{"compound": "Si substituting for Ga near the SiO2/GaN interfaces on both polar faces", "system": "3.3 Å into the GaN from interface 1, the Ga face, (0001), of GaN against SiO2", "method": "hybrid DFT (HSE06)", "remark": "one site in one model; one charge is only metastable; this method missed its lab check", "(0/-1) charge transition level above the VBM of GaN [eV]": 3.60}